Computed values

Task: estimate the GGA-PBEsol result for V4CAs3 (P63/mmc).
Answer: E_form -0.58 eV per atom

Task: estimate the r²SCAN result for the (101) surface of CsPO3 (P-421c).
Answer: E_surf 0.19 J/m²

Task: estimate the Boltzmann equation in r²SCAN+rVV10 result for LiIn₂PTe₂ (I4̄m2) (temperature: 300).
Answer: orientation-averaged phonon thermal conductivity at room temperature from r²SCAN Boltzmann transport calculations 7.66 W/m-K, κ_lat along the lowest-conductivity axis (T = 300 K, r2SCAN+rVV10) 3.26 W/m-K, κ_L,max/κ_L,min (r2SCAN+vdW, 300 K) 3, r2SCAN+vdW average phonon linewidth-to-frequency ratio at room temperature 1.0 % and Wigner coherence term as a fraction of the total lattice thermal conductivity at room temperature (r2SCAN, Boltzmann transport) 0.73 %

Task: estimate the Boltzmann equation in PET-MAD, on a structure that the potential relaxed and DFT didn't result for ordered Mg₀.₂Zn₀.₈O (P3m1) (temperature: 300).
Answer: fractional contribution of the wave-like channel to κ_ph at room temperature from the BTE using a machine-learning potential (MLP) 1.17 %, relative contribution of four-phonon processes to the scattering of heat-carrying modes at room temperature, from the Boltzmann transport equation with a machine-learned potential 9.3 %, MFP below which phonons contribute 50% of κ_lat at room temperature (ML potential, BTE) 54.0 nm, aa component of the lattice thermal conductivity tensor at room temperature (phonon Boltzmann equation, ML interatomic potential) 30.89 W/m-K, b-axis lattice thermal conductivity at room temperature (machine-learned interatomic potential, phonon BTE) 30.89 W/m-K and phonon thermal conductivity along the c axis at room temperature from the BTE with an ML potential 18.96 W/m-K

Q: What does r²SCAN+U give for FePt₂SbO₈ (Imm2)?
A: The max. atomic moment is 3.98 μ_B, the spontaneous magnetization is 0.00 T and the energy change from FM to the most stable non-FM ordering is -18 meV per magnetic atom.

Q: What does r²SCAN give for the (111) surface of SnGeSi2 (Pna21) (remark: may be polar)?
A: The E_surf is 1.16 J/m².

Q: What does r²SCAN give for Mg₂BeAl₃ (P6₃/mmc)?
A: The density ρ is 2.30 g/cm³, the cohesive energy per atom is 2.96 eV per atom and the density of states at the Fermi level is 0.394 per eV per atom.

Q: What does HSE give for Sc₂TiO₅ (Cm)?
A: The theoretical lowest direct bandgap is 5.12 eV.